Task: estimate the r2SCAN result for one boron atom captured by a single vacancy in Au (gold) (Fm-3m) (remark: not checked against measurements).
Answer: log₁₀(N_vac/N_host) for a trapped B fraction of 0.5 at T = 100 °C -3.1, log₁₀(N_vac/N_host) for a trapped B fraction of 0.5 at T = 400 °C -2.0 and log₁₀(N_vac/N_host) for a trapped B fraction of 0.5 at T = 800 °C -1.6

Task: estimate the HISS result for a •N≡Si2Ga dangling bond with an added F, near the interface of Si₃N₄ on polar-face GaN (1.3 Å into the amorphous Si3N4 from interface 1, the Ga face, (0001), of GaN against Si3N4) (remark: one site in one model; the site was built around H, so may be tight; a lower structure may be missing; the passivant doesn't stay bonded at the defect; the defect moves or rebonds away from this site; not checked against measurements).
Answer: binding energy of F relative to a free F atom (positive if bound), charge state -1 before and after binding 2.10 eV, E_b vs. free F atom (E_F = E_v + E_g/2 in GaN, > 0 if bound) 2.48 eV and energy gain on capture of a neutral F atom from vacuum (Fermi level at the GaN conduction-band minimum, positive if exothermic) 4.51 eV

Q: What does r2SCAN give for an extra N atom in amorphous Mo2C (in one cell, at the highest saddle of the easiest endless path, with nearby atoms Mo 1.95, Mo 1.96, Mo 2.03, Mo 2.17 Å away, without zero-point energy) (remark: not checked against measurements; for H in metallic glasses such barriers are mostly above the measured ones; a learned potential made the glass)?
A: The per-atom permeation barrier relative to gaseous N₂ is 1.05 eV and the diffusion activation energy is 2.18 eV.

Task: estimate the ωB97M-V/SMD//B3LYP-D4 result for Si–O bond scission of Si(CH₃)₂–O by aqueous HF in cyclic Si(CH₃)₂O(SiH₂O) (cluster model for a low-dielectric-constant organosilicate) (3 further explicit waters, etchant at 1 mol/L, associative path) (remark: this method missed its lab check; the change with temperature is unreliable; a structure keeps a stray imaginary mode).
Answer: activation free energy at 80 °C (largest rise from the reactants or any earlier minimum) 45.5 kJ mol⁻¹ and base-10 logarithm of the per-bond Eyring rate in s⁻¹ at 80 °C and an etchant concentration of 1 mol L⁻¹ 6.1

Q: What does HSE06 give for a Ta dopant on a Si site in ZrSiO₄ (zirconium(IV) silicate) (I4₁/amd) (remark: this method missed its lab check on levels)?
A: The no-phonon line energy for hole trapping by the defect in charge state 0 is 5.21 eV, the relaxation energy for hole capture in charge state 0 is 1.21 eV, the mean phonon energy ħω for hole capture at q = 0 is 70 meV, the Huang–Rhys factor S (lower bound, hole capture, q = 0) is 17.2, the classical hole capture barrier from the configuration coordinate diagram (initial charge 0) is 3.30 eV and the luminescence peak if a centre of charge 0 captures a hole radiatively is 4.00 eV.

Q: What does r2SCAN give for a Zn atom (neighbours O at 1.94, 1.97 and 2.01 Å; H at 1.63 Å; nearest metal Zn at 2.86 Å; 1.63 Å from the defect) at an O vacancy holding two H (charge 0; as two H on metals; the missing O was bonded to 2 In and 2 Zn; nearest metals Zn at 2.1 Å, Zn at 2.1 Å, In at 2.2 Å, In at 2.8 Å and Zn at 3.2 Å) in a-InZnO (In:Zn = 1:5) (remark: such values missed their lab check; a learned potential made the glass; the sign means little, as η is near 1)?
A: The QCC C_Q for Zn-67 is -9.1 MHz and the EFG asymmetry parameter η is 0.95.

Q: What does transition-state theory on HSE06-D3(BJ)//r2SCAN+rVV10 give for the reaction O-SiH2(NEt2)* + H2O2 → O-SiH2(OOH)* + HNEt2 (co-reactant's ligand exchange; following O-H* + SiH2(NEt2)2 → O-SiH2(NEt2)* + HNEt2; the grafted Si is bonded to one O of the surface) on α-cristobalite SiO2(101) with 4.9 single silanols per nm² (1.63 nm² cell) (remark: r2SCAN+rVV10 missed its lab check on barriers; other bonds change too)?
A: The log10 of the first-order rate constant in s⁻¹ for barrier crossing from the adsorbed state at 300 °C is 8.7 and the log10 of the first-order rate constant in s⁻¹ for barrier crossing from the adsorbed state at 400 °C is 9.3.

Q: What does transition-state theory on rev-vdW-DF2//r2SCAN+rVV10 give for the reaction H(g) + CH3* → CH4(g) (abstraction by a radical) at a surface C atom on otherwise H-terminated diamond (110) surface (a neighbouring C bears H, 1.07 nm² cell) (remark: r2SCAN+rVV10 missed its lab check on barriers)?
A: The decadic logarithm of the rate per available site in 1/s, from the gas phase over the barrier, at 1 Torr and 700 °C is 1.7, the decadic logarithm of the rate per available site in 1/s, from the gas phase over the barrier, at 1 Torr and 900 °C is 2.4 and the decadic logarithm of the rate per available site in 1/s, from the gas phase over the barrier, at 1 Torr and 1100 °C is 2.8.

Q: What does DD-PBE0 on HSE06 geometries give for H at an interstitial site paired with a Mg dopant on an Al site in theta-aluminum(III) oxide (C2/m) (charge +1, spin 1/2, on the Al site with 6 O at a mean 1.93 Å, about C1 symmetry) (remark: HSE06, which gave the structure, may spread the hole too far)?
A: The summed spin population Σρ(Al) is -0.01 electrons, the summed spin population Σρ(H) is 0.00 electrons, the summed spin population Σρ(Mg) is 0.00 electrons and the summed spin population Σρ(O) is 1.02 electrons.

Task: estimate the rev-vdW-DF2 result for CHCHNH₂ on the Ni/Si-terminated NiSi(010) surface (b < a < c setting).
Answer: minimum bond length from adsorbed-species carbon to surface silicon 1.87 Å, minimum bond length from adsorbed-species carbon to surface nickel 2.07 Å, minimum bond length from adsorbed-species nitrogen to surface silicon 2.00 Å, largest C-H bond length inside the adsorbate 1.11 Å, adsorbate C–C bond length 1.50 Å and intra-adsorbate C–N bond length 1.56 Å

Q: What does PBE0-D3(BJ)//ωB97X-D3(BJ) give for the gas-phase protolysis Ni(CH2CHCH2)Cp + HBr → NiCpBr + CH3CHCH2 (remark: the same calculation in ωB97M-V missed its lab check on activation energies)?
A: The transition-state enthalpy relative to the separated reactants at 298 K for the triplet pathway is 55.0 kJ mol⁻¹.

Q: What does ωB97X-D3(BJ) give for the gas-phase ligand metathesis Sb(N(CH₃)₂)3 + SiH₂Cl₂ ⟶ Sb(N(CH₃)₂)2Cl + SiH₂ClN(CH₃)₂?
A: The r(Sb–N) of the reacting bond in the first reactant is 2.01 Å, the MBO(Sb–N) for the reacting bond in the first reactant is 0.89, the Sb partial charge in the first reactant (Hirshfeld scheme) is 0.45 e, the r(Si-Cl) for the reacting bond of reactant 2 is 2.04 Å, the Si–Cl Mayer bond order in the second reactant (reacting bond) is 1.18 and the Hirshfeld charge at the Si center of the second reactant is 0.35 e.

Task: estimate the r2SCAN+rVV10 result for an O atom (in CH3O3S, which has no bond to the surface; bonded to S; accepting an H bond from N; one of 3 alike) of reacted MeSO3H (split into CH3O3S (with no bond to the surface) and H (on N)) on (111) face of TiN with NH filling all positions of the missing next nitrogen layer (coverage 1.08 per nm²) (remark: an idealized termination; other products may be lower).
Answer: bond length d(O-S) 1.47 Å, length of the hydrogen bond accepted from nitrogen, measured between H and the acceptor 1.95 Å and vertical position with respect to the top non-H surface atom prior to adsorption 2.7 Å

Q: What does HSE06 ΔSCF on r2SCAN+rVV10 geometries give for an I atom (in I3Si; bonded to Si; one of 3 alike) of reacted SiI4 (split into I3Si (on O) and I (on Hf)) on non-crystalline HfO₂ carrying 6.7 OH per nm² of surface (coverage 0.84 per nm²) (remark: not checked against measurements; one small patch, and a learned potential made the glass; other products may be lower)?
A: The I 3d5/2 binding energy shift relative to I bonded to Si in gas-phase SiI₄ is -1.72 eV.

Task: estimate the transition-state theory on r2SCAN+rVV10 result for the reaction Ga-O + NH3 → Ga-NH2 + H-O of one molecule with one Ga-O bond in a-InGaZnO₄ (at one 1.84 Å bond picked as typical, with the attacked Ga bonded to 4 O, and the leaving O to 2 Ga and 1 Zn at angles of 111° and 113° to the bond) (remark: not checked against measurements; a learned potential made the glass; other bonds change too; may be several orders of magnitude too high; the search is unsure in glasses with a metal; includes the molecule's move from another atom, where it may react more easily; the attacked bond doesn't fully break; no tunnelling or back reaction).
Answer: decadic logarithm of the rate coefficient in s⁻¹ for a molecule in the site neighbouring the bond at 25 °C -11.2

Task: estimate the r2SCAN+rVV10 result for a parallel bilayer of CdCl2 on GaSe in AbbA CaB stacking (sites lettered from the bottom, anions in capitals, strained to a common lattice) (remark: not checked against measurements).
Answer: interlayer sliding energy relative to the AbbA BcA registry -0.94 meV per unit cell, van der Waals gap (distance between facing atomic planes) 3.158 Å, Δφ (electrostatic potential in vacuum, above minus below) 53.5 mV, interlayer shear mode frequency in the rigid-layer approximation 14.7 1/cm, wavenumber of the rigid-layer breathing mode 27.9 1/cm and net electron gain of the top layer from the bottom layer -1.48 ×10¹² cm⁻²

Task: estimate the PBEsol result for interstitial O at the coincidence interface of Si-terminated NiSi2(111) with O-terminated α-quartz SiO2(0001) (one solute atom per 0.88 nm², matched at 7:4 surface cells, rotated by 19.1°, SiO2 strained by 2.4% and 2.4%) (remark: not checked against measurements; an idealized interface, with no sites tried inside the SiO2; the partner has distorted; may depend strongly on the coverage).
Answer: ground-state-site segregation energy from an interstitial site in bulk NiSi₂ (negative if energetically favourable) -3.37 eV

Q: What does ωB97M-V/C-PCM//B3LYP-D4 give for the aqueous-phase hydrolysis of the Ge-Si linkage by water in the GeH₂(SiH₃)-SiH₃ cluster representing SiGe (1 further explicit water, in pure water, direct path with no adduct) (remark: this method missed its lab check; ωB97M-V's barriers for Ge and SiGe are far above those from measured etch rates)?
A: The activation free energy at 25 °C (largest rise from the reactants or any earlier minimum) is 210.1 kJ mol⁻¹ and the common logarithm of the transition-state theory (TST) rate per bond per second in pure water at 25 °C is -24.0.

Q: What does LDA give for perovskite BaTiO₃ with 1 K at Ba sites and 1 Ta at Ti sites among 8 formula units (one quasi-random cell, stress-free) (remark: not checked against measurements)?
A: The excess energy over a mechanical mixture of 0.875 perovskite BaTiO₃ and 0.125 perovskite KTaO₃ is 29.0 meV per formula unit.

Task: estimate the r2SCAN result for interfacial diffusion of W at the Mo(110)/TaN(0001) coincidence interface with Ta-terminated WC-type TaN (matched at 15:14 surface cells, rotated by 0.4°, TaN strained by 1.4% and -0.7%) (remark: this method missed its lab check; an idealized interface).
Answer: E_a along [-111], with any defect formation energy included 4.79 eV, E_a along [1-12], with any defect formation energy included 4.40 eV, minimum activation energy over directions, referenced to bulk diffusion -0.31 eV and E_a,gb(min) − E_a,bulk + ΔE_seg -0.32 eV

Q: What does r2SCAN+rVV10 give for atomic phosphorus (one atom) on free-standing pristine ML 1H-WSe₂ (where it lands)?
A: The separation from the middle plane of the host sheet is 3.78 Å, the Bader charge on P is 0.02 e, the local moment of P in the PAW sphere is 0.37 Bohr magnetons, the shortest guest–sheet P–Se distance is 2.18 Å, the maximum atomic displacement in the sheet is 0.06 Å and the total spin magnetic moment is 1 Bohr magnetons.

Task: estimate the HSE06 on r2SCAN geometries result for a Zn atom (bonded to 5 O; 4.00 Å from the defect) at an O vacancy holding one H (charge -1; as H on metal; the missing O was bonded to 1 In, 1 Ga and 1 Zn; nearest metals Ga at 1.8 Å, Zn at 1.9 Å, Zn at 2.5 Å, In at 2.7 Å and Ga at 3.6 Å) in amorphous multicomponent oxide with In, Ga and Zn cations in a mole ratio of 2:1:2 (remark: such values missed their lab check; a learned potential made the glass; it may ionize in a larger cell; metals trap two of the electrons, and in HSE06 such forms are almost never as stable as charge +1).
Answer: QCC C_Q for Zn-67 17.0 MHz

Q: What does r2SCAN give for a near-interface Si vacancy, SiO₂ on relaxed (001) Si₀.₅Ge₀.₅ (4.9 Å into the Si0.5Ge0.5 from interface 2, at a site bonded to 2 Ge + 2 Si) (remark: one site in one model; a metastable level in HSE06; a nearby site is lower; a lower state of another sort isn't counted; the same calculation in HSE06 missed its lab check)?
A: The 0/-1 CTL relative to the Si₀.₅Ge₀.₅ VBM is 0.32 eV.

Q: What does r2SCAN give for a Si dopant on an Al site paired with a Ga dopant on an Al site in wurtzite aluminium nitride (P6₃mc) (charge +1, C1 symmetry)?
A: The average Si–N bond length over 4 bonds to the defect Si is 1.776 Å and the total spin magnetic moment is 0 Bohr magnetons.

Task: estimate the B2GP-PLYP-D3(BJ)//ωB97X-D3(BJ) result for gaseous MoCl3(NCMe) (name: (acetonitrile)trichloromolybdenum) (remark: not checked against measurements).
Answer: vertical detachment energy of the rearranged negative ion 3.02 eV

Task: estimate the optB86b-vdW result for the PtSSe-on-PtS₂ bilayer, AbC AbC stacked, with the PtSSe layer ordered Se-Pt-S upward (sites lettered from the bottom, anions in capitals, strained to a common lattice) (remark: not checked against measurements).
Answer: Δφ (electrostatic potential in vacuum, above minus below) -467.9 mV, interlayer shear mode frequency in the rigid-layer approximation 24.8 1/cm and wavenumber of the rigid-layer breathing mode 24.5 1/cm

Q: What does r2SCAN+rVV10 on r2SCAN geometries give for one impact of a neutral 15 eV He atom on bare W(100) slab (incident along the normal, on a line that passes 1.86 Å from W at the top and 1.91 Å from W at the top, slab at 0 K, at the moment of the greatest force on the projectile) (remark: not checked against measurements; one trajectory, not a mean)?
A: The potential energy relative to the slab at rest and the projectile at infinity is 13.44 eV.

Q: What does r2SCAN-D4//ωB97X-D3(BJ) give for the reactant-side complex (gas-phase protolysis, MoO(CH₃O)Cl₃ + CH₃OH → MoO(CH₃O)₂Cl₂ + HCl) (singlet) (remark: not checked against measurements)?
A: The ΔH_298 with respect to the isolated reactants is -60.4 kJ mol⁻¹.

Q: What does rev-vdW-DF2 give for AlCl₃ adsorbed on the PF₃-precovered Al-terminated RuAl(100) surface (1.9 PF₃/nm²) (1.07 nm² cell)?
A: The net Bader charge of the adsorbate is -0.37 e, the change in work function due to adsorption is 0.35 eV and the highest harmonic wavenumber of the adsorbate is 498 1/cm.

Task: estimate the HSE06 on r2SCAN geometries result for a Ga atom (bonded to 4 O; 2.89 Å from the defect) at interstitial H (charge +1; as a hydroxyl; nearest metals Ga at 2.4 Å, Ga at 2.8 Å, Ga at 2.8 Å, Zn at 2.8 Å and Ga at 2.9 Å) in amorphous multicomponent oxide with In, Ga and Zn cations in a mole ratio of 1:2:1 (remark: such values missed their lab check; a learned potential made the glass; includes a lasting rearrangement of the glass; the sign means little, as η is near 1).
Answer: C_Q (e²qQ/h) of ⁷¹Ga -23.5 MHz

Task: estimate the PBEsol ΔSCF on r2SCAN+rVV10 geometries result for a surface Zr atom (bonded to 6 O, and to Cl of the adsorbate; 0.9 Å below the adsorbate-free surface's top heavy atom; one of 2 alike) beside intact adsorbed SiCl4 on bare (-111) surface of monoclinic ZrO₂ (coverage 0.75 per nm²) (remark: its lab check passed, but had no case like this; its calibration, in a metal, may not carry over; at best metastable, as a reacted form is lower; less sure for a transition metal in a compound).
Answer: Zr 3d5/2 BE (vs. E_vac of the adsorbate-free surface, one-point calibration to experiment) 186.49 eV

Q: What does r2SCAN give for a P monovacancy paired with a N dopant on a P site in zinc-blende indium monophosphide (charge +1, C1 symmetry, local vibrational mode: the highest of 3, mainly a stretch of In-N) (remark: the structure may be metastable in r2SCAN)?
A: The harmonic ¹⁴N → ¹⁵N isotope shift for the defect N atom is -15.5 1/cm.